Computed values

At the r²SCAN level, a Zr_{Hf} center (12-fold site) in trigonal Hf6GeAs2 in P31m (1 out of 18) shows an electronic DOS in a window of about ±0.4 eV centered on the Fermi energy of 0.404 states/eV per atom. According to SOGGA, tetragonal LaZnGe (lanthanum zinc germanide) in I-4m2 has an electronic DOS in a window of about ±0.4 eV centered on the Fermi energy of 0.550 states/eV per atom. According to HSE, a Ge_{i}× center in monoclinic BaGeAs2O8 in C2/m (supercell of 36 atoms) has a calculated largest spacing between adjacent energy levels near the Fermi level of 3.347 eV and a calculated electronic gap between occupied and empty levels of 3.347 eV. At the HSE level, a Vac_{Cu}× center in tetragonal Ba2CuO2F2 in I4/mmm (supercell of 35 atoms) shows an electronic DOS in a window of about ±0.4 eV centered on the Fermi energy of 0.093 states/eV per atom. At the DFT-LDA level, rhombohedral zinc cyanamide (11-20) in R-3m (film thickness 9.7 Å) shows an ionisation energy of 5.9 eV. At the SevenNet-0 (machine-learned potential) level, Mg3Ni2PdGa3 in P-6 (remark: doubtful: it relaxed to a cell whose proportions differ from the given one's by over 8%) shows a θD from elastic constants of 233.7 K. According to GGA-PBEsol, the (11-20) surface of trigonal SrMgAu2Ge2 (strontium magnesium gold germanide) in P-3m1 (film thickness 6.6 Å) has a surface energy per unit area of 0.9 J/m2. At the BEEF-vdW level, a neutral vanadium-on-magnesium antisite defect (site 2 of 3) in monoclinic Mg3VO4 (magnesium vanadium oxide) in P2/c (supercell of 32 atoms) shows a calculated largest spacing between adjacent energy levels near the Fermi level of 1.045 eV and a calculated electronic gap between occupied and empty levels of 1.045 eV. According to HSE, tetragonal Y-Pt-Zn compound Y5PtZn4 (110) in P4/mmm (film thickness 7.5 Å) (remark: doubtful: it includes the strain energy of another functional's geometry) has a surface energy per unit area of 1.2 J/m2. According to AM05, a Bi_{S} center (site 1 of 4) in triclinic RbSbS2 in P-1 (1 out of 16) has a total magnetic moment per cell of 1.001 μB and a maximum site-projected spin moment of 0.362 μB. According to PET-OMat-S (machine-learned potential), a Be_{Au} center in bcc gold (1 out of 32) has a substitution energy of 0.2 eV. According to DFT-LDA, orthorhombic Au-Ag-Al compound AuAg4Al (100) in Cmmm (film thickness 7.8 Å) (remark: doubtful: it includes the strain energy of another functional's geometry) has a surface energy per unit area of 1.4 J/m2. At the TM level, substitutional vanadium on the zirconium site in AlB2-type zirconium diboride (1 out of 8) (remark: doubtful: it includes the strain energy of another functional's geometry) shows a substitution energy of 1.7 eV. According to GGA-PBEsol, rhombohedral dichromium carbide (11-20) in R-3m (film thickness 5.5 Å) has a surface energy per unit area of 3.7 J/m2. At the r²SCAN level, tetragonal Sc-Ti-In compound ScTi4In5 in P4/mmm shows a ΔEf of -0.3 eV per atom. At the HSE level, orthorhombic SrCaRhAgN in Pmmm shows a bulk modulus K of 71 GPa. According to r²SCAN, the (001) surface of Pd6CuAl2 in Fmmm (18.2 Å film) has a surface energy per unit area of 1.6 J/m2. At the HSEsol level, tetragonal SrCu2AsSb (100) in P4/nmm (film thickness 8.8 Å) shows a work function φ of 4.3 eV. At the HSE level, a (10-10) thin film of V-Ir-Ga compound VIrGa (approximately 12 Å thick, indexed in the ordered unit cell, with Si on the outermost Ga sites) shows a magnetization M of 0.3 μB/atom. At the GGA-PBEsol level, tetragonal Ti-Nb-Rh compound Ti4Nb4Rh (100) in I4/mmm (film thickness 9.6 Å) shows a surface energy per unit area of 2.2 J/m2. At the r²SCAN level, monoclinic Mg-Mn compound Mg13Mn in C2/m (remark: not the ground state) shows a magnetization M of 0.3 μB/atom. According to r2SCAN+SOC, an Ag_{Pt}× center (site 3 of 5) in tetragonal Pt-Ag-Zn compound Pt12AgZn3 in P4/mmm (supercell of 32 atoms) has an electronic DOS in a window of about ±0.4 eV centered on the Fermi energy of 0.728 states/eV per atom. At the GGA-PBEsol level, a (0001) film of Fe2Al (about 10 Å thick ({111} on the underlying cubic axes), with Mn for the outermost Fe) shows a magnetization M of 1.6 μB/atom. According to r²SCAN, orthorhombic Hf-Pd-Al compound HfPd8Al2 (001) in Immm (film thickness 6.1 Å) has an average nearest-neighbor distance of 2.571 Å, a slab thickness between the outermost nuclei of 4.043 Å and a closest atom–atom distance of 2.493 Å. According to r2SCAN+rVV10, the (11-20) surface of MgInVCl6 in P312 (9.5 Å film) (remark: doubtful: the result may have an error that comes from the set-up or the analysis) has a maximum site-projected spin moment of 1.836 μB. At the HSE level, orthorhombic NiBiTe (nickel bismuth telluride) in Pmn2_1 shows an electronic DOS in a window of about ±0.2 eV centered on the Fermi energy of 0.487 states/eV per atom. At the HSE level, the (010) surface of monoclinic Hf2CuGe2 (hafnium copper germanide) in C2/m (film thickness 3.8 Å) (remark: doubtful: it includes the strain energy of another functional's geometry) shows a surface energy per unit area of 1.8 J/m2. According to GW (G0W0@HSE06), wurtzite-stannite copper zinc germanium sulfide has a calculated largest spacing between adjacent energy levels near the Fermi level of 1.762 eV and a calculated electronic gap between occupied and empty levels of 1.762 eV. Experiment gives it a band gap of 2.25 eV (wurtz-stannite, direct). At the TM level, Pb substituting for Pt (site 2 of 2) in Pt2Cu4Al9 in R3 (1 in 4) shows an electronic DOS in a window of about ±0.4 eV centered on the Fermi energy of 0.284 states/eV per atom. According to PET-OMat-S (machine-learned potential), hexagonal Sr-Cd-Zn-Ag compound SrCd6Zn3Ag in P-6m2 has an elastic stiffness constant C44 of 14.98 GPa, a highest Γ-point phonon frequency of the simulation cell of 147.2 cm^-1, a ΔH_mix relative to SrCd6Zn4 (P-6m2) and SrCd6Ag4 (P-6m2) of -0.782 meV per atom, a Poisson's ratio (Voigt–Reuss–Hill average) of 0.374, a polycrystalline P-wave velocity of 3.038 km/s and a transverse elastic wave velocity in the polycrystal of 1.364 km/s. According to GGA-PBEsol, MoSi2-type HfPd2 (remark: doubtful: it relaxed to a cell whose proportions differ from the given one's by over 8%) has an electronic DOS in a window of about ±0.4 eV centered on the Fermi energy of 0.562 states/eV per atom. At the SCAN level, a Vac_{Th}× center in cubic Laves phase ThOs2 (24-site supercell, μ_Os at the Os-rich limit) (remark: doubtful: it includes the strain energy of another functional's geometry) shows a ΔEf of 2.6 eV.